Simulation summary

elementary step CH₃CO* + * → CH₃* + CO* on Ru(0001) by RPBE//rev-vdW-DF2 → transition-state energy relative to the adsorbed reactant 1.06 eV